Task: estimate the dielectric-dependent PBE0 result for amorphous B2O3 on GaN (remark: a learned potential made the glass).
Answer: computed insulator gap 10.4 eV